{"formula": "cesium niobium nitride (CsNbN2)", "sg": "I-42d", "xc": "DFT-r2SCAN", "volume [Å³ per atom]": 21.2}
{"formula": "lithium barium gold oxide (LiBa2AuO4)", "sg": "P4/mmm", "xc": "DFT-r2SCAN", "volume [Å³ per atom]": 16.0}